DFT results

cubic NiAl (Pm-3m, cubic), substitutional rhenium on the aluminum site by DFT-PBEsol (remark: it's magnetic in only some functionals) -> μ_Re of the defect atom (local, > 0 if aligned with the cell moment) 0.00 μB
cubic Au (Fm-3m, cubic), rhenium at a substitutional site by DFT-PBEsol (remark: it's magnetic in only some functionals; its electronic state is unsure) -> μ_Re of the defect atom (local, > 0 if aligned with the cell moment) 0.00 μB